Within r2SCAN+rVV10, Y2MgTe4 in P2/m is found to have a V/N of 32 Å³ per atom.